First-principles data

Calculations on BiScTe3 (R3m) with r2SCAN+rVV10 yield an electron mass (in the ab plane) of 1.3 m_e and an electron mass (along c) of 0.93 m_e.
With DFT (r2SCAN), we obtain for monoclinic GeSb7Zr4 (Pm) a states at the Fermi level of 0.26 per eV per atom.